First-principles data

Ag3WCl8 (C222)
functional: r2SCAN+U+rVV10
electron effective mass: 2.50 m_e

RbTlBr₂ (P4/mmm)
functional: r2SCAN+rVV10
electron effective mass: 0.27 m_e

Li3PdNp2S6 (C2/m)
functional: DFT (r2SCAN)
electron effective mass: 8.60 m_e

C₁₇H₁₄BrNO₄ (P1̄)
functional: r2SCAN+rVV10
electron effective mass: 13.00 m_e

V3OF5 (C2/m)
functional: r2SCAN+U
electron effective mass: 2.70 m_e

WAs₂O₈ (C2/m)
functional: r2SCAN+rVV10
electron effective mass: 1.10 m_e

MnF₃ (P321)
functional: r2SCAN+U
electron effective mass: 2.70 m_e

ZnMnSiO₅ (P1̄)
functional: r2SCAN+U
electron effective mass: 6.20 m_e

C14H23NOSi (P-1)
functional: r2SCAN+rVV10
electron effective mass: 1.30 m_e

Ba₃Ir₂NbO₉ (P6₃/mmc)
functional: DFT (r2SCAN)
electron effective mass: 4.60 m_e

YPaGe₂O₈ (I4̄m2)
functional: DFT (r2SCAN)
electron effective mass: 35.00 m_e

Rb₃SmV₂O₈ (P3̄m1)
functional: DFT (r2SCAN)
electron effective mass: 1.50 m_e

NbS₂Br₂ (P1̄)
functional: r2SCAN+rVV10
electron effective mass: 1.50 m_e

K₃Pm₃ZrS₈ (R3̄m)
functional: r2SCAN+rVV10
electron effective mass: 0.69 m_e

Sr₃PbF₈ (I4/mmm)
functional: DFT (r2SCAN)
electron effective mass: 1.10 m_e

KIn5S8 (C2/m)
functional: DFT (r2SCAN)
electron effective mass: 0.21 m_e